Relaxed structures from a DFT study of interstitial Ta in Ga3AlP4 (P-43m)

They can include metastable forms and reference structures, such as a clean host or a free molecule. Learned potentials proposed many of the starting structures, and made any amorphous part.

A periodic cell (Al6Ga18P24Ta, charge +4, net moment 1 μB), relaxed in DD-RSH-CAM with forces of up to 0.10 eV/Å left:
49
Lattice="-5.4595 -5.4595 5.4595 -5.4595 5.4595 5.4595 -5.4595 0 -10.9189" pbc="T T T"
P -6.816 1.293 -6.856
Ga -8.196 -2.524 -5.48
Ga -8.194 2.548 -5.479
Al -5.467 -0.007 -5.44
P -9.578 -4.09 -4.1
P -6.792 -1.361 -4.072
P -9.576 1.295 -4.096
Ga -10.813 2.808 -2.841
Ga -11.036 -2.654 -2.655
Ga -8.156 -0.006 -2.732
Ga -2.768 -0.022 -2.739
Ga -5.326 2.602 -2.632
P -9.504 -1.415 -1.405
P -4.126 -1.361 -1.381
P -12.274 1.387 -1.385
P -6.838 1.362 -1.366
P -9.587 4.054 -1.31
Ga -8.156 -2.737 0.02
Ta -13.651 -0.004 -0.018
Al -10.728 -0.033 -0.019
Al -5.47 -0.013 -0.018
Al -0.215 -0.031 -0.013
Ga -8.166 2.709 0.017
P -9.544 -4.11 1.317
P -4.096 1.355 1.332
P -12.263 -1.372 1.382
P -6.811 -1.36 1.35
P -1.435 -1.416 1.38
P -9.536 1.363 1.374
P -6.839 4.123 1.356
Ga -5.606 2.598 2.594
Ga -5.491 -2.746 2.704
Ga -8.169 -0.022 2.709
Ga -2.783 -0.008 2.707
Ga -10.906 2.711 2.726
Ga -13.646 -0.025 2.926
P -4.153 -1.357 4.048
P -6.862 -4.094 4.055
P -9.557 -1.334 4.076
P -12.255 1.377 4.111
P -6.852 1.356 4.111
P -4.145 4.085 4.067
Ga -8.232 -2.748 5.41
Al -10.928 -0.025 5.446
Al -5.479 -0.002 5.416
Ga -8.241 2.724 5.41
P -6.819 -1.404 6.745
P -9.6 1.377 6.782
Ga -8.212 -0.024 7.973

A periodic cell (Al6Ga18P24Ta, charge +3, net moment 2 μB), relaxed in DD-RSH-CAM:
49
Lattice="-5.4595 -5.4595 5.4595 -5.4595 5.4595 5.4595 -5.4595 0 -10.9189" pbc="T T T"
P -6.809 1.367 -6.825
Ga -8.315 -2.518 -5.658
Ga -8.211 2.736 -5.494
Al -10.899 5.418 -5.468
Al -5.473 0.045 -5.434
P -9.486 -4.123 -4.102
P -12.269 -1.353 -4.102
P -6.832 -1.363 -4.096
P -9.56 1.368 -4.108
P -12.265 4.099 -4.074
Ga -10.931 -2.738 -2.765
Ga -8.193 0.04 -2.74
Ga -2.67 0.044 -2.732
Ga -10.949 2.693 -2.74
Ga -5.257 -2.531 -2.618
P -9.474 -1.445 -1.457
P -6.82 1.369 -1.377
P -3.992 -1.251 -1.254
P -12.311 1.33 -1.31
P -9.678 3.979 -1.232
Al -10.803 -0.163 -0.129
Ga -8.165 -2.745 -0.007
Al -5.48 0.045 0.03
Ga -8.159 2.7 0.034
P -6.835 -1.361 1.334
P -9.538 -4.095 1.362
P -12.279 -1.346 1.357
P -9.61 1.327 1.36
Ta -12.343 1.386 1.415
P -4.098 1.393 1.352
P -6.826 4.105 1.358
Ga -5.493 -2.753 2.685
Ga -10.883 -2.722 2.747
Ga -8.199 -0.049 2.748
Ga -2.712 0.05 2.685
Ga -5.47 2.727 2.716
Ga -13.789 -0.262 2.901
P -4.208 -1.246 3.98
P -12.253 1.335 4.034
P -6.777 -4.086 4.13
P -9.541 -1.384 4.108
P -6.852 1.374 4.063
P -4.116 4.076 4.088
Ga -8.17 -2.732 5.464
Al -10.887 -0.042 5.453
Al -5.508 0.048 5.462
Ga -8.151 2.707 5.492
P -9.557 1.357 6.815
Ga -8.23 -0.052 8.182

A periodic cell (Al6Ga18P24Ta, charge +2, net moment 3 μB), relaxed in DD-RSH-CAM:
49
Lattice="-5.4595 -5.4595 5.4595 -5.4595 5.4595 5.4595 -5.4595 0 -10.9189" pbc="T T T"
P -6.818 1.367 -6.812
Ga -8.356 -2.584 -5.631
Ga -8.204 2.747 -5.477
Al -5.473 0.022 -5.439
P -9.541 -4.121 -4.109
P -12.276 -1.357 -4.098
P -6.816 -1.385 -4.105
P -9.552 1.365 -4.104
P -4.096 1.364 -4.097
P -12.257 4.101 -4.077
Ga -10.937 -2.752 -2.756
Ga -8.174 0.014 -2.755
Ga -2.683 0.04 -2.746
Ga -10.938 2.693 -2.733
Ga -5.28 -2.581 -2.575
P -9.474 -1.45 -1.459
P -6.82 1.367 -1.382
P -3.995 -1.258 -1.263
P -12.298 1.33 -1.33
P -9.646 3.998 -1.26
Al -10.786 -0.138 -0.145
Ga -8.173 -2.757 -0.004
Al -5.48 0.04 0.024
Ga -8.166 2.697 0.026
P -6.842 -1.356 1.336
P -12.266 -1.328 1.346
P -9.591 1.329 1.357
Ta -12.306 1.389 1.387
P -4.099 1.387 1.355
P -6.822 4.099 1.355
Ga -10.898 -2.712 2.738
Ga -5.492 -2.742 2.684
Ga -8.203 -0.031 2.746
Ga -2.708 0.044 2.693
Ga -5.47 2.726 2.724
Ga -13.793 -0.172 2.882
P -4.194 -1.256 3.993
P -6.793 -4.085 4.11
P -9.545 -1.378 4.107
P -12.249 1.342 4.079
P -6.845 1.369 4.08
P -4.114 4.081 4.089
Al -5.449 5.433 5.44
Ga -8.176 -2.73 5.459
Al -10.888 -0.029 5.458
Al -5.499 0.039 5.47
Ga -8.152 2.712 5.499
P -9.555 1.358 6.822
Ga -8.22 -0.036 8.191

A periodic cell (Al6Ga18P24Ta, charge +1, net moment 2 μB), relaxed in DD-RSH-CAM:
49
Lattice="-5.4595 -5.4595 5.4595 -5.4595 5.4595 5.4595 -5.4595 0 -10.9189" pbc="T T T"
Ga -8.155 0.021 -8.204
P -6.801 1.368 -6.816
Ga -8.274 -2.566 -5.565
Ga -8.175 2.743 -5.452
Al -10.891 5.407 -5.455
Al -10.933 0.018 -5.437
Al -5.45 0.035 -5.441
P -9.52 -4.173 -4.088
P -12.259 -1.378 -4.094
P -6.802 -1.299 -4.098
P -9.55 1.365 -4.09
P -12.262 4.074 -4.074
Ga -10.901 -2.772 -2.767
Ga -13.653 -0.057 -2.712
Ga -8.173 0.025 -2.73
Ga -2.685 0.02 -2.734
Ga -10.948 2.675 -2.71
Ga -5.332 -2.57 -2.623
P -9.456 -1.468 -1.448
P -6.811 1.364 -1.353
P -4.009 -1.302 -1.275
P -12.275 1.287 -1.318
P -9.64 3.98 -1.245
Al -10.771 -0.15 -0.139
Ga -8.136 -2.777 -0.004
Al -5.466 0.017 0.029
Ga -8.174 2.678 0.058
P -9.535 -4.093 1.371
P -6.812 -1.382 1.355
P -12.257 -1.309 1.362
P -9.581 1.284 1.361
Ta -12.292 1.382 1.394
P -4.087 1.364 1.369
P -6.814 4.077 1.376
Ga -5.468 -2.769 2.705
Ga -10.904 -2.716 2.739
Ga -8.195 -0.053 2.747
Ga -5.461 2.703 2.741
Ga -13.787 -0.176 2.912
P -4.16 -1.299 4.028
P -6.78 -4.115 4.124
P -9.534 -1.401 4.119
P -12.248 1.292 4.092
P -6.833 1.341 4.095
P -4.099 4.057 4.101
Ga -8.161 -2.753 5.469
Al -10.89 -0.055 5.466
Ga -8.156 2.687 5.502
P -9.545 1.325 6.833

A periodic cell (Al6Ga18P24Ta, net moment 1 μB), relaxed in DD-RSH-CAM:
49
Lattice="-5.4595 -5.4595 5.4595 -5.4595 5.4595 5.4595 -5.4595 0 -10.9189" pbc="T T T"
Ga -8.15 0.02 -8.208
P -6.797 1.361 -6.821
P -9.554 4.06 -6.811
Ga -8.285 -2.585 -5.554
Al -10.939 0.013 -5.436
Al -5.451 0.019 -5.439
Ga -8.179 2.721 -5.449
Al -10.884 5.419 -5.445
P -9.541 -4.135 -4.103
P -12.272 -1.373 -4.092
P -6.8 -1.326 -4.099
P -9.564 1.358 -4.087
P -12.261 4.076 -4.081
Ga -10.9 -2.758 -2.764
Ga -13.642 -0.043 -2.696
Ga -8.163 0.014 -2.744
Ga -2.679 0.019 -2.739
Ga -10.951 2.679 -2.701
Ga -5.444 2.721 -2.72
Ga -5.338 -2.586 -2.616
P -9.467 -1.443 -1.44
P -4.008 -1.299 -1.282
P -12.274 1.299 -1.306
P -6.814 1.357 -1.345
P -9.612 4.003 -1.273
Al -10.805 -0.161 -0.098
Ga -8.14 -2.763 -0.009
Al -5.469 0.011 0.03
Ga -8.179 2.682 0.06
P -12.232 -1.376 1.336
P -9.527 -4.101 1.366
P -6.814 -1.376 1.365
P -9.588 1.297 1.357
Ta -12.305 1.363 1.413
P -4.087 1.364 1.367
P -6.803 4.077 1.377
Ga -5.465 -2.762 2.708
Ga -8.21 -0.041 2.735
Ga -5.458 2.706 2.747
Ga -13.739 -0.182 2.857
P -4.152 -1.295 4.032
P -6.779 -4.114 4.121
P -9.543 -1.397 4.114
P -12.232 1.328 4.11
P -6.838 1.34 4.096
Ga -8.165 -2.747 5.463
Al -10.899 -0.041 5.461
Ga -8.16 2.689 5.503
P -9.544 1.325 6.839

A periodic cell (Al6Ga18P24Ta, charge -1), relaxed in DD-RSH-CAM with forces of up to 0.14 eV/Å left:
49
Lattice="-5.4595 -5.4595 5.4595 -5.4595 5.4595 5.4595 -5.4595 0 -10.9189" pbc="T T T"
Ga -8.154 0.03 -8.21
P -6.82 1.379 -6.813
Ga -8.317 -2.633 -5.579
Al -10.94 0.017 -5.433
Al -5.485 0.011 -5.437
Ga -8.179 2.755 -5.44
P -9.587 -4.121 -4.106
P -6.812 -1.346 -4.106
P -9.561 1.371 -4.101
P -12.264 4.103 -4.104
Ga -10.922 -2.758 -2.763
Ga -8.16 0.004 -2.765
Ga -2.71 0.027 -2.773
Ga -13.641 0 -2.701
Ga -10.942 2.696 -2.726
Ga -5.345 -2.624 -2.599
P -9.48 -1.442 -1.453
P -6.818 1.372 -1.366
P -4.013 -1.295 -1.293
P -12.239 1.314 -1.344
P -9.618 4.026 -1.291
Al -10.796 -0.099 -0.129
Ga -8.173 -2.758 -0.007
Al -16.359 -0.003 -0.013
Al -5.485 0.017 0.011
Ga -8.182 2.696 0.031
P -12.239 -1.319 1.318
P -9.581 1.31 1.307
P -9.57 -4.083 1.358
P -6.841 -1.352 1.361
Ta -12.308 1.395 1.394
P -4.097 1.368 1.354
P -6.804 4.09 1.362
Ga -10.939 -2.702 2.715
Ga -5.489 -2.745 2.69
Ga -8.227 0.008 2.72
Ga -5.461 2.722 2.739
Ga -13.767 -0.1 2.862
P -4.164 -1.292 4.02
P -6.817 -4.106 4.089
P -9.561 -1.369 4.096
P -12.262 1.35 4.137
P -6.832 1.351 4.097
P -4.095 4.086 4.094
Ga -8.183 -2.727 5.445
Al -10.911 -0.007 5.45
Ga -8.162 2.704 5.501
P -6.835 -1.362 6.824
P -9.555 1.341 6.831
